DFT results

amorphous InGaZnO4 with a low mass density of 5.53 g cm⁻³, O atom (bonded to 1 In and 2 Ga; 3.05 Å from the defect) at an O vacancy holding two H (charge 0; as two H on metals; the missing O was bonded to 1 In and 2 Ga; nearest metals Ga at 1.6 Å, In at 2.2 Å, Ga at 2.5 Å, Zn at 2.9 Å and Ga at 3.6 Å)
functional: r²SCAN
remark: not checked against measurements; a learned potential made the glass; with the core hole its sign may differ
O 1s BE shift (initial state only) vs. mean O BE of the defect-free film: 0.19 eV
ΔE_B(O 1s, initial state) with respect to the same site in the defect-free cell: 0.12 eV

the reaction AlClI2* → AlClI* + I* on Al-terminated Al3Ta(110)
functional: RPBE//rev-vdW-DF2
transition-state energy relative to the adsorbed reactant: 0.30 eV
apparent activation barrier, referenced to the gas-phase reactant: -1.25 eV

β-Si3N4(0001) slab whose surface carries 6.0 F atoms and 6.0 NH species per nm², ligand transfer F* + BCl3 → Cl* + BFCl2, which hands Cl to a top Si atom (originally bonded to 3 N and 1 F), 1.50 nm² cell
functional: transition-state theory on RPBE//r2SCAN+rVV10
remark: r2SCAN+rVV10 missed its lab check on barriers
base-10 logarithm of the forward rate per unoccupied site in s⁻¹, from the gas at 1 Torr, 150 °C: -26.2
base-10 logarithm of the forward rate per unoccupied site in s⁻¹, from the gas at 1 Torr, 250 °C: -21.0
base-10 logarithm of the forward rate per unoccupied site in s⁻¹, from the gas at 1 Torr, 350 °C: -17.5

the gas-phase dissociative ionization e⁻ + Co(CO)2(NO) → Co(CO)2 + NO⁺ + 2 e⁻
functional: ωB97M-V//ωB97X-D3(BJ)
remark: not checked against measurements; the double hybrid and the other functionals disagree; spin-contaminated
thermodynamic energy threshold E_thr at 0 K: 10.86 eV

adsorbed CH2CCH2 on the Si-terminated (011) surface of MnP-type RhSi (axis convention b < a < c)
functional: RPBE//rev-vdW-DF2
remark: the same calculation in rev-vdW-DF2 missed its lab check on binding energies
harmonic ΔG_ads at 200 °C, 10 Pa: 0.46 eV
harmonic ΔG_ads at 300 °C, 10 Pa: 0.74 eV
harmonic ΔG_ads at 400 °C, 10 Pa: 1.02 eV

gas-phase reaction Se(SiMe3)2 → Se(SiMe3) + SiMe3
functional: a collision-limit estimate on ωB97M(2)//PBE0-D3(BJ)
remark: not checked against measurements
common logarithm of an upper bound on the high-pressure-limit rate constant in s⁻¹ at 200 °C: -19.3
common logarithm of an upper bound on the high-pressure-limit rate constant in s⁻¹ at 300 °C: -12.5
common logarithm of an upper bound on the high-pressure-limit rate constant in s⁻¹ at 400 °C: -7.7

H-covered (0001) surface of GaN, neutral In atom on Ga's site, H on three top atoms in four, 1.05 nm² cell
functional: r2SCAN+rVV10
remark: this method missed its lab check
segregation energy from the fifth atomic layer to the top atomic layer (a covered site) (negative if favourable): -0.43 eV
segregation energy from the fifth atomic layer to the top atomic layer (a threefold site) (negative if favourable): -0.20 eV
segregation energy, E(atomic layer 3) − E(atomic layer 5): 0.01 eV

clean molybdenum (110) surface, reaction MoO2Cl2 → MoOCl* + O* + Cl* (in which further bonds part too), 1.12 nm² cell, gas at 10 Pa
functional: transition-state theory on rev-vdW-DF2//r2SCAN+rVV10
remark: this method missed its lab check on sticking probabilities; a higher saddle may lie on the way; a lower path may exist; a structure isn't fully relaxed; other bonds change too; the adsorbed molecule has a nearly broken bond; with estimated vibrations
log10 of the site-normalized net reaction rate in s⁻¹ at 150 °C, with competing channels neglected: 4.3
log10 of the site-normalized net reaction rate in s⁻¹ at 250 °C, with competing channels neglected: 4.2
log10 of the site-normalized net reaction rate in s⁻¹ at 350 °C, with competing channels neglected: 4.2
log10 of the site-normalized net reaction rate in s⁻¹ at 450 °C, with competing channels neglected: 4.1

decomposition of chemisorbed or physisorbed SiHI to surface-bound SiI and H on Co/Si-terminated CoSi(100)
functional: optB88-vdW//rev-vdW-DF2
remark: not checked against measurements; a bond is so stretched that an adsorbate may be little more than its pieces
energy of reaction with all species adsorbed separately: -0.03 eV

vacancy of Se beside a vacancy of Se across the layer in free-standing monolayer SnSe (puckered)
functional: r2SCAN+rVV10 + spin-orbit coupling
remark: an unsure charge correction; such values missed their lab check
(2+/0) thermodynamic transition level above the valence band edge: 0.23 eV
(2+/0) thermodynamic transition level below the conduction band edge: 1.07 eV
ε(+2/0) − E_vac: -4.41 eV

the gas-phase reaction Hf(NMe2)3(iPr-amd) → Hf(NMe2)3 + iPr-amd, iPr-amd: N,N'-diisopropylacetamidinato
functional: ωB97M(2)//PBE0-D3(BJ)
remark: not checked against measurements
reaction enthalpy for bond cleavage at 298 K: 491.5 kJ mol⁻¹

Si-terminated NbSi2(10-12) with one Nb atom 4.1 Å below the surface replaced by B, B relaxes off the site
functional: BEEF-vdW on rescaled rev-vdW-DF2 geometries
remark: the same calculation in rev-vdW-DF2 missed its lab check on pure metals; metastable, as the impurity lies lower away from the site
energy change on replacing one niobium atom with boron drawn from gaseous BH3 less 3/2 H2, the removed atom going to solid niobium: 4.08 eV

NH-substituted 1T-PtSe2 single layer, NH on the Se sublattice, free-standing
functional: HSE06
remark: a hybrid suits the metal reservoir poorly; a lower bound, as the guest's own compounds aren't counted; not checked against measurements
formation energy of the neutral defect under Pt-rich conditions, with N from N2 gas and H from H2 gas: 0.82 eV
formation energy of the neutral defect under Se-rich conditions, with N from N2 gas and H from H2 gas: 1.60 eV

gaseous CHCCHCCHCHO, 10 Pa in 100 Pa of N2
functional: unimolecular rate theory on CCSD(T)//PBE0-D3(BJ)
remark: the same calculation in ωB97M-V missed its lab check on main-group rates; faster routes may be missing
decadic logarithm of the maximum total rate coefficient for single-step unimolecular decomposition in s⁻¹ at 100 °C: -21.9
decadic logarithm of the maximum total rate coefficient for single-step unimolecular decomposition in s⁻¹ at 200 °C: -13.2
decadic logarithm of the maximum total rate coefficient for single-step unimolecular decomposition in s⁻¹ at 300 °C: -7.6
decadic logarithm of the maximum total rate coefficient for single-step unimolecular decomposition in s⁻¹ at 400 °C: -3.7
temperature at which the upper bound on the total single-step unimolecular decomposition rate constant reaches 0.01 s⁻¹: 455 °C

single Li atom on freestanding 1H-MoS2 monolayer with an S divacancy formed by removing the top and bottom S atoms of one column
functional: rev-vdW-DF2 on r2SCAN+rVV10 geometries
remark: not checked against measurements; the path crosses beside the opening
through-plane migration barrier across the sheet from the landing site: 4.48 eV

gaseous Co(CO)(NO)(PH3), name: carbonyl(nitrosyl)(phosphine)cobalt
functional: ωB97M-V//ωB97X-D3(BJ)
remark: spin-contaminated
energy change of the anion on relaxation from the neutral geometry: -0.38 eV